DFT results

With harmonic transition-state theory on r2SCAN+rVV10//rev-vdW-DF2, we obtain for B–H bond scission of BH* to B* + H* over Ru(10-15) (remark: the same calculation in rev-vdW-DF2 missed its lab check on barriers) a log10 of the forward rate constant in s⁻¹ at 200 °C of 11.8, a log10 of the forward rate constant in s⁻¹ at 300 °C of 12.0, a log10 of the forward rate constant in s⁻¹ at 400 °C of 12.2 and a lg(k_rev/s⁻¹) at 300 °C, site-normalised, unit coverages of 9.2.
Calculations on the F-transfer step from adsorbed SiHF2 to the Mo(321) surface, SiHF2* → SiHF* + F* with harmonic transition-state theory on RPBE//rev-vdW-DF2 yield a log10 of the forward rate constant in s⁻¹ at 200 °C of 10.4, a log10 of the forward rate constant in s⁻¹ at 300 °C of 10.9, a log10 of the forward rate constant in s⁻¹ at 400 °C of 11.2 and a lg(k_rev/s⁻¹) at 300 °C, site-normalised, unit coverages of 3.8.